First-principles data

| Compound | System | Method | Remark | Highest filled level relative to the polar Pca21 film's (aligned at the anions) [eV] | Lowest empty level relative to the polar Pca21 film's (aligned at the anions) [eV] |
|---|---|---|---|---|---|
| t-HfO₂:Mg (P42/nmc) with 3.12% Mg on the cation sublattice and 1.56% charge-compensating V_O on the O sublattice | clamped to the polar phase's (001) plane at -2% biaxial strain, in its own lowest orientation, one quasi-random Hf31MgO63 cell | HSE06 on r2SCAN+rVV10 geometries | not checked against measurements | -0.10 | 0.50 |
| Pca2₁ Hf₀.₅Zr₀.₅O₂ with 6.25% Ce on the cation sites | clamped to the polar phase's (111) plane at 0% biaxial strain, in its own lowest orientation, one quasi-random Hf15Zr15Ce2O64 cell | HSE06 on r2SCAN+rVV10 geometries | not checked against measurements | 0.00 | 0.00 |
| Si-doped monoclinic HfO₂ (P21/c) with 6.25% of cation sites substituted | clamped to the polar phase's (001) plane at 0% biaxial strain, in its own lowest orientation, one quasi-random Hf30Si2O64 cell | HSE06 on r2SCAN+rVV10 geometries | not checked against measurements | 0.12 | -0.09 |
| monoclinic (P21/c) ZrO2 with Gd on 6.25% of the cation sites and compensating vacancies on 1.56% of the O sites | clamped to the polar phase's (001) plane at -2% biaxial strain, in its own lowest orientation, one quasi-random Zr30Gd2O63 cell | HSE06 on r2SCAN+rVV10 geometries | not checked against measurements; 4f levels left out | -0.13 | -0.02 |
| P21/c ZrO₂ with 3.12% of the cations replaced by Ca, charge-balanced by O vacancies at 1.56% site concentration | clamped to the polar phase's (111) plane at +3% biaxial strain, in its own lowest orientation, one quasi-random Zr31CaO63 cell | HSE06 on r2SCAN+rVV10 geometries | not checked against measurements | -0.15 | -0.13 |
| Sr:HfO₂ in the antipolar Pbca phase, 3.12 cation% Sr, with compensating V_O on 1.56% of O sites | clamped to the polar phase's (111) plane at -2% biaxial strain, in its own lowest orientation, one quasi-random Hf31SrO63 cell | HSE06 on r2SCAN+rVV10 geometries | not checked against measurements | -0.09 | 0.32 |
| monoclinic Hf₀.₅Zr₀.₅O₂ (P21/c) with uncompensated O vacancies on 1.56% of O sites | clamped to the polar phase's (001) plane at -2% biaxial strain, in its own lowest orientation, one quasi-random Hf16Zr16O63 cell | HSE06 on r2SCAN+rVV10 geometries | not checked against measurements | -0.01 | -0.10 |
| antipolar Pbca phase of HfO₂ | clamped to the polar phase's (111) plane at +3% biaxial strain, in its own lowest orientation | HSE06 on r2SCAN+rVV10 geometries | not checked against measurements | -0.04 | -0.31 |
| Al:Hf₀.₅Zr₀.₅O₂ in the antipolar Pbca phase, 6.25 cation% Al, with compensating V_O on 1.56% of O sites | clamped to the polar phase's (001) plane at +2% biaxial strain, in its own lowest orientation, one quasi-random Hf15Zr15Al2O63 cell | HSE06 on r2SCAN+rVV10 geometries | not checked against measurements | 0.03 | 0.27 |
| Pbcn-phase HfO₂ with Sc substituting 6.25% of the cations, compensated by O vacancies at 1.56% of O sites | clamped to the polar phase's (001) plane at -3% biaxial strain, in its own lowest orientation, one quasi-random Hf30Sc2O63 cell | HSE06 on r2SCAN+rVV10 geometries | not checked against measurements | -0.47 | -0.18 |
| monoclinic HfO₂ (P21/c) with uncompensated O vacancies on 1.56% of O sites | clamped to the polar phase's (001) plane at -2% biaxial strain, in its own lowest orientation, Hf32O63 cell | HSE06 on r2SCAN+rVV10 geometries | not checked against measurements | -0.03 | -0.20 |
| Ce-doped t-HfO₂ (P42/nmc, 6.25% Ce on cation sites) | clamped to the polar phase's (001) plane at +2% biaxial strain, in its own lowest orientation, one quasi-random Hf30Ce2O64 cell | HSE06 on r2SCAN+rVV10 geometries | not checked against measurements; the tetragonal cell is distorted, and is tetragonal only on average | -0.08 | 0.22 |